Simulation summary

When 1T-zirconium disulfide is calculated with r2SCAN+D4, the density is 3.71 g cm⁻³ and the energy relative to competing phases is -57 meV/atom. In experiments on it, the density is 3.87 g/cm³ (hexagonal).

We ran BEEF-vdW on interstitial C in ZrNi4Cd (F-43m) and found that its change in total magnetic moment of the cell on adding one C atom is 0.00 Bohr magnetons.

We ran r2SCAN on BaHo3(OH)10F·H2O (P1, triclinic) (remark: 4f moments left out) and found that its total magnetic moment per atom is 0.00 μ_B/atom.

When the (01-12) surface of Ti4V2O9 (P-3c1) is calculated with r2SCAN, the r2SCAN E_ads(H2, molecular) is -0.33 eV.

We ran r2SCAN on the (100) lithium tungstate surface (Fd-3m, cubic) (alternative termination) (remark: may be polar) and found that its surface energy σ is 2.79 J/m^2.

When Be2GaPN4 (Pmn21, orthorhombic) is calculated with an optimally tuned hybrid (PBE-based, with a spin-orbit correction), the calculated difference between the minimum direct gap and the fundamental gap with the optimally tuned hybrid functional is 0.16 eV.

When Sn7Nb4O24 (P2/m, monoclinic) is calculated with r2SCAN, the incompressibility is 171 GPa.

We ran r2SCAN on Nb3Cu2Tl2 (P4/mmm) and found that its calculated energy band gap is 0.00 eV.

We ran r2SCAN on the (11-1) indium antimonate surface (P2/c, monoclinic) and found that its surface energy σ is 1.14 J/m^2.

We ran r2SCAN on Pt15Zn13Al4 (P4mm, tetragonal) and found that its incompressibility is 186 GPa.

We ran G₀W₀@r2SCAN (with r2SCAN's spin-orbit coupling added) on Ba3SiO5 (I4/mcm) and found that its calculated smallest direct gap from G0W0 with spin-orbit coupling is 5.73 eV and its calculated Eg,dir − Eg (G0W0+SOC) is 0.03 eV.

When CuCo7(TeO4)(SO4)7 (P1, triclinic) is calculated with r2SCAN+U, the total magnetic moment per atom is 0.00 μ_B/atom.

We ran r2SCAN on BaCa3Mg8N8 (P-3m1) and found that its calculated energy band gap is 2.46 eV.

We ran r2SCAN on the (110) surface of MnIr2 (Cmcm) and found that its work function is 4.34 eV.

We ran r2SCAN on CrSn6Ge6Te13 (P1, triclinic) and found that its incompressibility is 23 GPa.

When Ta3P4 (Imm2, orthorhombic) is calculated with r2SCAN, the density is 9.77 g cm⁻³, the energy relative to competing phases is 294 meV/atom, the cohesive energy is 5.94 eV atom⁻¹ and the total DOS at the Fermi energy is 0.47 per eV per atom.

When K40Cu7AsO16Se8 (Fmm2, orthorhombic) (carriers: electrons) is calculated with HSE06 with spin-orbit coupling where it matters, over all directions, the effective mass of electrons is 0.76 m_0.

We ran r2SCAN on Ni2Te3 (R-3c) and found that its ΔHf is -0.17 eV atom⁻¹.

When LiCuGaAlS4 (I-4, tetragonal) is calculated with r2SCAN, the density is 3.22 g cm⁻³, the energy relative to competing phases is 13 meV/atom and the cohesive energy is 4.05 eV atom⁻¹.

When the (221) surface of Os2VGe (Fm-3m) is calculated with r2SCAN+rVV10, the work function is 4.59 eV.

We ran RPBE on Zn47Cr15Zr2N64 (Cm, monoclinic) (compare: mixture) and found that its GGA-RPBE atomic volume is 12.13 Å^3/atom and its energy of formation E_f at the RPBE level is -0.041 eV atom⁻¹.

When a neutral O-site vacancy in GdAuO3 (Pbcm, orthorhombic) (under oxygen-rich conditions) is calculated with r2SCAN, the formation energy is 2.09 eV.

When Mg5Pt6Tl (P4/mmm, tetragonal) is calculated with PBEsol, the shear modulus is 49 GPa and the modulus of elasticity is 130 GPa.

We ran G0W0 with spin-orbit coupling on MgZn2Be2Te5 (C2) and found that its calculated energy band gap is 3.09 eV.

When KCdAs (Pnma) is calculated with r2SCAN+rVV10, the density is 4.95 g cm⁻³, the energy relative to competing phases is 14 meV/atom and the cohesive energy is 2.31 eV atom⁻¹.

We ran PBEsol on the (111) LiRuAl2 surface (Fm-3m, cubic) and found that its surface energy σ is 1.44 J/m^2.

We ran r2SCAN on LuHf2(CN2)N3 (C2/m, monoclinic) and found that its shear modulus is 24 GPa and its modulus of elasticity is 66 GPa.

When Ti2Ir3O10 (Cmmm, orthorhombic) is calculated with r2SCAN, the volume is 10.6 Å^3/atom.

When Cs2RbLuH6 (I4/m) is calculated with r2SCAN, the volume is 22.4 Å^3/atom.

We ran r2SCAN on Ta14Ni35Pd6Cu (Pm, monoclinic) and found that its volume is 12.6 Å^3/atom.

We ran HSE06 on Ca3Sc4O9 (C2/m, monoclinic) and found that its calculated energy band gap is 4.60 eV.

When CsTi3O6 (Cmcm, orthorhombic) is calculated with r2SCAN, the density is 3.75 g cm⁻³, the energy relative to competing phases is 34 meV/atom and the cohesive energy is 6.27 eV atom⁻¹.